- W5Si3 in I4/mcm, W5Si3 prototype, [100] tensile loading, all other stresses zero: r²SCAN transverse strain ε_⊥ orthogonal to [010] and the load under an applied tensile strain of 1% -0.2 %, transverse strain ε_⊥ orthogonal to [010] and the load under an applied tensile strain of 2.5% -0.6 %, transverse strain ε_⊥ orthogonal to [010] and the load under an applied tensile strain of 5% -1.3 %, transverse strain ε_⊥ orthogonal to [010] and the load under an applied tensile strain of 7.5% -1.9 %, transverse strain ε_⊥ orthogonal to [010] and the load under an applied tensile strain of 10% -2.4 %, transverse strain ε_⊥ orthogonal to [010] and the load under an applied tensile strain of 12.5% -2.9 %
- amorphous gallium zinc oxide with an atomic Ga:Zn ratio of 1:1, O atom (bonded to 2 Ga and 1 Zn; 3.61 Å from the defect) at an O vacancy with one H 2.5 Å away (charge -1; as H on metal; the missing O was bonded to 1 Ga and 2 Zn; the metals nearest to the vacant site are Ga at 1.6 Å, Zn at 1.7 Å, Zn at 2.2 Å, Ga at 2.9 Å and Ga at 3.3 Å): r²SCAN (remark: not checked against measurements; a learned potential made the glass; metals trap two of the electrons; without the cell's charged background, about 0.2 eV higher per unit of positive charge; with the core hole its sign may differ) ΔE_B(O 1s, initial state) with respect to the pristine-film O average -0.09 eV, initial-state oxygen 1s core-electron binding energy minus that of the same atom without the defect -0.28 eV
- Si(100)-(2×1), with one H on each dimer atom, etch step (*Si)2(*SiH)Si• + BCl3(g) → (*Si)2(*SiH)SiCl + BCl2(g) (the dangling bond taking Cl from BCl3), 1.18 nm² cell: rev-vdW-DF2//r²SCAN+rVV10 (remark: r2SCAN+rVV10 missed its lab check on barriers; semilocal DFT tends to lower or remove radicals' barriers) E_act (adsorbed reactants → TS) 1.24 eV, transition-state energy minus the sum of the isolated reactant energies 0.62 eV, transition-state energy relative to the adsorbed products 0.01 eV, overall activation energy (maximum energy rise from any state to any later state, desorption included) 1.46 eV
- monoclinic ZrO2 in P2_1/c, substitutional Pt impurity at the Zr site (PtZr), M_tot = 1 μ_B at q = -1, M_tot = 0 μ_B at q = -2, metastable state at q = -2: DD-r²SCAN (remark: one charge is never the lowest (negative U); such barriers missed their lab check, and real ones can be far lower) classical electron capture barrier at charge -1 from the configuration coordinate diagram 0.10 eV, ΔE_b for e⁻ capture (Marcus), initial charge state -1 0.06 eV
- H diffusion along the coincidence interface of Cu(111) with two sheets of graphene, commensurate 12:13 surface cells, θ = 16.1°, ε(graphene) = -1.5%, -1.5%: RPBE+D4 (remark: the same calculation in r2SCAN missed its lab check; an idealized interface) [-101] diffusion activation energy, migration plus any defect formation 0.18 eV, [1-21] diffusion activation energy, migration plus any defect formation 0.18 eV, activation energy difference relative to bulk diffusion, along the easiest direction -0.25 eV, lowest grain-boundary diffusion activation energy relative to bulk, including the segregation energy -0.83 eV
- 4H-SiC(1-100) with an overlayer of SiO2, Si atom (bonded to 2 O at 1.64 to 1.66 Å, 1 C at 1.87 Å and 1 Si at 2.51 Å; 1.5 Å from the defect's centre; 0.4 Å into the amorphous SiO2 from the interface) at an O vacancy (charge 0; 0.3 Å into the amorphous SiO2 from the interface) in a stack: HSE06 ΔSCF (remark: atoms' shifts narrowly missed their lab check; one small model of the interface; the frozen core made Si's shifts 12% too large in test molecules) defect-induced shift in the Si 2p binding energy of the same atom -0.72 eV
- shorted Hf0.5Zr0.5O2-based FeCAP (Pca21 phase, (111) orientation) with Ir(111) electrodes, 6 cation planes thick, ordered alloy, fcc Ir strained to fit the film, abrupt single-domain model, polarization counted from cubic fluorite, with 1/2 O removed and 1/2 F added for each outermost cation at its top interface, polarized toward the top interface: RPBE on r²SCAN+rVV10 geometries (remark: not checked against measurements) out-of-plane electric field in the film (negative when opposite to the polarization) -0.1 MV/cm
- bare GaAs(110), etch step *GaBr + HBr(g) → *GaBr-Br + H (on 1 As), where Br is shared with Ga (HBr splitting its H-Br bond; once the site has reacted with 1 HBr), 1.35 nm² cell: r²SCAN+rVV10 (remark: the molecule first splits at other atoms; the saddle covers only a later part of the step; charges from the smooth valence density) total QTAIM charge of the gas-derived atoms at the transition state -0.77 e
- breaking of the Si-O bond in a cluster model of SiO2, Si(OSiH3)(OH)2-OSiH3, on reaction with H3PO4 in the aqueous phase, associative path, 1 extra explicit water, 1 M etchant: ωB97M-V/SMD//B3LYP-D4 (remark: this method missed its lab check) ΔG(separated reactants → product complex) at 25 °C 27.9 kJ mol⁻¹
- rearranged form of amorphous SiO2 with OH, then modified (added HCl: 0.7 per nm²), recoil ejection of HCl from the surface, kick along the outward normal to the group HCl as a whole, which has no covalent bonds to the surface and whose Cl lies 0.22 Å below the highest atom, 1.45 nm² cell at 0 K, one trajectory after a recoil of 0.5007 eV: r²SCAN molecular dynamics (remark: a learned potential made the glass) force on HCl at 31.3 fs (positive back toward the surface) 0.10 eV/Å, force on HCl at 64.3 fs (positive back toward the surface) 0.15 eV/Å, force on HCl at 100.3 fs (positive back toward the surface) 0.19 eV/Å, force on HCl at 142.3 fs (positive back toward the surface) 0.18 eV/Å, force on HCl at 191.8 fs (positive back toward the surface) 0.13 eV/Å
- amorphous Al2O3 surface at a coverage of 7.2 F atoms per nm², surface Al atom (bonded to F and 4 O, and to As of the adsorbate; 1.8 Å below the adsorbate-free surface's top heavy atom) beside intact adsorbed AsH3, surface coverage 0.90 nm⁻²: r²SCAN+rVV10 (remark: one small patch, and a learned potential made the glass; the surface is metastable, as it has a lower form) bond length d(Al-F) 1.82 Å, shortest Al–O bond length 1.83 Å, largest bond length d(Al–O) 2.03 Å, bond length between surface Al and adsorbate As 2.66 Å
- reaction Al(N(CH3)2)3* → Al(N(CH3)2)2* + N(CH3)2* on Al-terminated θ-CuAl2(001) precovered with 3.8 N(CH3)2 per nm², 1.83 nm² surface supercell: rev-vdW-DF2 (remark: the surface itself rearranges; the layer rearranges into a higher form than its reference, and a lower one may exist) stretched Al-N bond length in the TS geometry (bond breaking) 3.10 Å, imaginary frequency of the transition state (magnitude, rigid slab) 80 cm-1, zero-point vibrational energy correction to the forward reaction barrier -0.03 eV
- ML ZrOI2 (structure type: NbOI2), after relaxation of an initially polar structure: HSE06 on r²SCAN+rVV10 geometries (remark: not checked against measurements; it has no polar well) computed energy band gap 1.91 eV
- surface step SiH3N(CH3)2(ads) → N(CH3)2(ads) + SiH3(ads) on Co/Si-terminated CoSi(100) with a preadsorbed iPr-amd coverage of 1.3 nm⁻², 1.56 nm² cell, iPr-amd: N,N'-diisopropylacetamidinate: RPBE//rev-vdW-DF2 (remark: it may split as it lands; the program warned about an electronic state; only an estimate, as no saddle converged; the reactant is unbound in this method, so this means little) activation energy (E_a) relative to the adsorbed reactant state 1.06 eV
- Al(C2H5)2F(ads) → Al(C2H5)2(ads) + F(ads) on Al-terminated Ni2Al3(10-11): RPBE//rev-vdW-DF2 activation energy (E_a) relative to the adsorbed reactant state 0.58 eV, transition-state energy referenced to the vapor-phase reactant -0.45 eV
- amorphous indium gallium oxide with an atomic In:Ga ratio of 3:1, O atom (of a hydroxyl; neighbours Ga at 2.05 Å (which has 5 O), In at 2.20 Å (6 O), In at 2.47 Å (5 O); H at 1.000 Å; 1.0 Å from the defect) at interstitial H (charge +1; as a hydroxyl; nearest metals Ga at 2.4 Å, In at 2.6 Å, In at 2.7 Å, In at 2.9 Å and In at 3.1 Å): LAK ΔSCF on r²SCAN geometries (remark: a learned potential made the glass; without the cell's charged background, about 0.2 eV higher per unit of positive charge) O 1s BE shift vs. mean O BE of the defect-free film 1.33 eV